First-principles data

monoclinic La1 O4 Sb1 (C2/c, No. 15) / r²SCAN / volume: 14.0 Å³/atom
monoclinic Be1 Cd1 Hg3 S1 Te4 (Pm, No. 6) / r²SCAN / volume: 30.8 Å³/atom
hexagonal As2 C6 P1 Se3 Zr12 (P-62m, No. 189) / r²SCAN / volume: 16.4 Å³/atom
tetragonal Fe1 Mn4 Ni4 Pt1 (P4mm, No. 99) / r²SCAN / volume: 12.7 Å³/atom
orthorhombic Co2 In1 Pb1 Sn2 (Cmmm, No. 65) / PBEsol / volume: 18.3 Å³/atom
half-Heusler ScRhTe / PBEsol / volume: 20.3 Å³/atom
monoclinic Br1 Ca1 Eu1 P1 (P2/m, No. 10) / PBEsol / volume: 26.5 Å³/atom
tetragonal S4 Sn1 Zn2 (P-42m, No. 111) / HSE06 / volume: 22.5 Å³/atom